Ta impurity at the Σ7 (321)[-111] symmetric tilt grain boundary of face-centered cubic Ir, solute swapped for an Ir atom 3.5 Å from the plane of the boundary, one per 0.83 nm² of boundary area
functional: DFT (r2SCAN)
remark: this method missed its lab check
segregation energy from a substitutional site in bulk Ir (negative if bound): 0.08 eV